Within r2SCAN on HSE06 geometries, iron in an interstitial position (Feᵢ) in diamond cubic Si (charge +1, spin 3/2, about C3v symmetry, nucleus: Si with 4 Si at 2.35 to 2.39 Å and 1 Fe at 2.78 Å, 2.78 Å from the atom with the most spin, mean of 3 alike) (remark: the isotropic part lacks core polarization) is found to have a ²⁹Si isotropic hyperfine coupling constant of -3.73 MHz and a ²⁹Si anisotropic HFCC A_aniso (A∥ = A_iso + 2A_aniso) of 0.91 MHz.
Within hybrid DFT (HSE06), the vacancy-carbon pair (v_N–C_N) in orthorhombic Si₂N₂O (space group Cmc2₁, orthorhombic) (charge -1, spin 1/2, about C1 symmetry, nucleus: Si with 1 O at 1.66 Å, 1 N at 1.75 Å and 1 C at 1.76 Å, 2.99 Å from the atom with the most spin) (remark: the isotropic part lacks core polarization) is found to have a ²⁹Si isotropic hyperfine coupling constant of -259 MHz and a ²⁹Si anisotropic HFCC A_aniso (A∥ = A_iso + 2A_aniso) of -17.1 MHz.
The carbon-aluminum pair (C_N–Al_Si) in beta-Si₃N₄ (space group P6₃/m, hexagonal) (charge +1, spin 1/2, on the N site with 3 Si at a mean 1.73 Å, about C1 symmetry, nucleus: Si with 4 N at 1.70 to 1.90 Å, 2.72 Å from the atom with the most spin) was studied in hybrid DFT (HSE06) (remark: the isotropic part lacks core polarization), where its ²⁹Si isotropic hyperfine coupling constant equals -15.1 MHz and its ²⁹Si anisotropic HFCC A_aniso (A∥ = A_iso + 2A_aniso) equals -1.95 MHz.
Within DD-PBE0 on HSE06 geometries, the vacancy-fluorine pair (v_Si–F_C) in 4H-SiC (4H polytype, charge +1, spin 1, on the hexagonal site of Si and the quasi-cubic site of C, about Cs symmetry, nucleus: Si with 4 C at 1.83 to 1.91 Å, 1.83 Å from the atom with the most spin, mean of 2 alike, the higher in isotropic coupling's size of 2 such) (remark: the isotropic part lacks core polarization) is found to have a ²⁹Si isotropic hyperfine coupling constant of 11.7 MHz and a ²⁹Si anisotropic HFCC A_aniso (A∥ = A_iso + 2A_aniso) of 0.08 MHz.
The oxygen-zirconium pair (Oᵢ–Zr_Si) in α-quartz SiO₂ (space group P3₂21, trigonal) (charge +2, spin 1, about C1 symmetry, nucleus: Si with 4 O at 1.56 to 1.91 Å, 2.76 Å from the atom with the most spin) was studied in hybrid DFT (HSE06) (remark: the isotropic part lacks core polarization), where its ²⁹Si isotropic hyperfine coupling constant equals -10.6 MHz and its ²⁹Si anisotropic HFCC A_aniso (A∥ = A_iso + 2A_aniso) equals -2.76 MHz.